Simulation summary

* V3O7 (space group Pmma): r2SCAN (remark: the magnetic order is undecided) net magnetic moment 0.10 μB/atom